Simulation summary

With r²SCAN+rVV10 on rescaled rev-vdW-DF2 geometries, we obtain for a layer of atomic N on the Ir(111) surface (N coverage of 10.3 atoms/nm²) (remark: the same calculation in rev-vdW-DF2 missed its lab check on pure metals; metastable, as a structure with two adatoms bonded lies lower) a mean adsorption energy per N atom (N taken from gaseous NH3 minus 3/2 H2, negative if exothermic) of 1.35 eV.